Ge (germanium), (111) face, 19.7 Å film, hydrogen-capped
functional: DFT-PBE
ionization energy: 4.2 eV

SnSiO$_4$(100) surface (Pmn2$_1$, orthorhombic), 7.4 Å film
functional: DFT (LDA)
ionization energy: 6.6 eV